| crystal | case | functional | remark | anisotropic component (A∥ − A<sub>iso</sub>)/2 of the ⁹¹Zr hyperfine tensor [MHz] |
|---|---|---|---|---|
| baddeleyite (ZrO<sub>2</sub>) | V<sub>O</sub>–Ga<sub>Zr</sub> pair, charge +2, spin 1/2, on the O site with 3 Zr at a mean 2.09 Å, about C1 symmetry, nucleus: Zr with 7 O at 2.04 to 2.28 Å, 4.7 Å from the atom with the most spin | DD-PBE0 on HSE06 geometries | the isotropic part lacks core polarization | -1.41 |